Simulation summary

Formula & Functional & Remark & Result \\
\hline
Mo substitutional at the Zr site of freestanding single-layer 1T-ZrS2 & rev-vdW-DF2 & a lower bound, as the guest's own compounds aren't counted; not checked against measurements & defect formation energy in the neutral charge state, Zr-rich limit, bulk bcc Mo as the Mo reservoir 3.95 eV; defect formation energy in the neutral charge state, S-rich limit, bulk bcc Mo as the Mo reservoir -0.75 eV \\
Zr_Mo in free-standing monolayer 2H-MoS2 & rev-vdW-DF2 & not checked against measurements & formation enthalpy of the neutral defect with respect to hcp Zr and bcc Mo -0.19 eV \\
OH on Se's site in free-standing monolayer 2H-MoSe2 & HSE06 & not checked against measurements & formation energy when neutral (from O2 gas, H2 gas and solid Se) -0.32 eV \\
Te_Ga defect in a free-standing GaTe monolayer & r2SCAN+rVV10 & not checked against measurements & neutral formation energy referenced to solid Te and solid Ga 2.39 eV; formation energy of the neutral defect under Ga-rich conditions 3.11 eV; formation energy of the neutral defect under Te-rich conditions 1.68 eV \\
Ta on Hf's site in free-standing monolayer 1T-HfS2 & rev-vdW-DF2 & not checked against measurements & formation energy when neutral (from bcc Ta and hcp Hf) 2.16 eV \\
single K atom adsorbed on a suspended 2H-WS2 monolayer & HSE06 & depends on the cell's size; not checked against measurements & formation enthalpy of the neutral defect with respect to bcc K -0.37 eV \\
P_Te in free-standing monolayer 2H-WTe2 & rev-vdW-DF2 & not checked against measurements & formation energy when neutral (from black P and solid Te) 0.41 eV \\
(Hf_MoV_Te) pair in suspended monolayer 2H-MoTe2 & rev-vdW-DF2 & a lower bound, as the guest's own compounds aren't counted; not checked against measurements & formation energy of the neutral defect (Mo-rich, Hf from hcp Hf) 1.40 eV; formation energy of the neutral defect (Te-rich, Hf from hcp Hf) 1.14 eV \\
substitutional Cr on the N site (Cr_N) in freestanding monolayer h-BN & r2SCAN+rVV10 & depends on the cell's size; a lower bound, as the guest's own compounds aren't counted; not checked against measurements & defect formation energy in the neutral charge state, B-rich limit, bulk bcc Cr as the Cr reservoir 7.03 eV; defect formation energy in the neutral charge state, N-rich limit, bulk bcc Cr as the Cr reservoir 9.72 eV \\
Mg on Sn's site in free-standing monolayer 1T-SnSe2 & rev-vdW-DF2 & not checked against measurements & formation energy when neutral (from hcp Mg and α-Sn) -0.44 eV \\
Cl_Se in free-standing monolayer Janus 2H-MoSSe & rev-vdW-DF2 & not checked against measurements & formation energy for charge state q = 0, with μ_Se from solid Se and the other species referenced to Cl2 gas 0.74 eV \\
Fe on Se's site in free-standing monolayer 2H-WSe2 & HSE06 & a hybrid suits the metal reservoir poorly; a lower bound, as the guest's own compounds aren't counted; not checked against measurements & defect formation energy in the neutral charge state, W-rich limit, bulk bcc Fe as the Fe reservoir 2.53 eV; defect formation energy in the neutral charge state, Se-rich limit, bulk bcc Fe as the Fe reservoir 3.51 eV \\
Mg on Sn's site in free-standing monolayer 1T-SnS2 & rev-vdW-DF2 & not checked against measurements & formation energy when neutral (from hcp Mg and α-Sn) -0.22 eV \\
(OH)_Se defect in isolated 1L 1T-ZrSe2 & r2SCAN+rVV10 & depends on the cell's size; a lower bound, as the guest's own compounds aren't counted; not checked against measurements & formation energy in the neutral charge state in the Zr-rich limit, with O and H referenced to gas-phase O2 and H2, respectively -4.33 eV; formation energy in the neutral charge state in the Se-rich limit, with O and H referenced to gas-phase O2 and H2, respectively -2.09 eV \\
free-standing puckered SnS ML with P at one S site & HSE06 & a lower bound, as the guest's own compounds aren't counted; not checked against measurements & E_f (q = 0), Sn-rich, μ_P from black P 1.18 eV; E_f (q = 0), S-rich, μ_P from black P 2.00 eV \\
vacancy of In beside a vacancy of Se in free-standing monolayer InSe & HSE06 & not checked against measurements & neutral formation energy referenced to solid In and solid Se 4.13 eV; formation energy of the neutral defect under In-rich conditions 2.84 eV; formation energy of the neutral defect under Se-rich conditions 2.84 eV \\
O_Cl in free-standing monolayer β-ZrNCl & r2SCAN+rVV10 & a carrier spreads over the cell; not checked against measurements & formation energy when neutral (from O2 gas and Cl2 gas) 0.93 eV \\
Ge_Sn defect in a free-standing SnO monolayer & HSE06 & a lower bound, as the guest's own compounds aren't counted; not checked against measurements & defect formation energy in the neutral charge state, Sn-rich limit, bulk diamond-cubic Ge as the Ge reservoir 0.35 eV; defect formation energy in the neutral charge state, O-rich limit, bulk diamond-cubic Ge as the Ge reservoir -2.00 eV \\
antimony ad-atom on a free-standing GaS sheet one layer thick & rev-vdW-DF2 & not checked against measurements & E^f[X^0] with μ_Sb fixed at bulk elemental Sb 2.70 eV \\
Se adatom on the S side of free-standing monolayer Janus 2H-WSSe & r2SCAN+rVV10 & not checked against measurements & E^f[X^0] with μ_Se fixed at bulk elemental Se 1.33 eV \\
an adatom of O on free-standing monolayer GeS (puckered) & HSE06 & the same atoms are lower as another defect; depends on the cell's size; not checked against measurements & E_f(q = 0), O2 gas reference -1.67 eV \\
Sn on P's site in free-standing monolayer phosphorene & HSE06 & depends on the cell's size; not checked against measurements & formation energy when neutral (from α-Sn and black P) 1.17 eV; formation energy when neutral (with P from the monolayer itself and the rest from the elements) 1.18 eV \\
N on Se's site in free-standing monolayer SnSe (puckered) & rev-vdW-DF2 & a carrier spreads over the cell; a lower bound, as the guest's own compounds aren't counted; not checked against measurements & formation energy at q = 0 under tin-rich conditions with N2 gas as the nitrogen source 1.64 eV; formation energy at q = 0 under selenium-rich conditions with N2 gas as the nitrogen source 2.32 eV \\
vacancy of Pt beside a vacancy of Se in free-standing monolayer 1T-PtSe2 & r2SCAN+rVV10 & depends on the cell's size; not checked against measurements & formation energy when neutral (from fcc Pt and solid Se) 4.56 eV; formation energy of the neutral defect under Pt-rich conditions 4.03 eV; formation energy of the neutral defect under Se-rich conditions 3.50 eV \\